Computed values

W2S5O (space group C2/m, No. 12)
functional: DFT (LDA)
remark: doubtful: it includes the strain energy of another functional's geometry
energy of mixing from WO3 and WS3 in the P4/nmm structure: 13.83 meV/atom

W2S3O3 (space group C2/m)
functional: r2SCAN+rVV10
remark: doubtful: the cell and its end members may not have kept one structure
energy of mixing from WO3 and WS3 in the P4/nmm structure: 18.27 meV/atom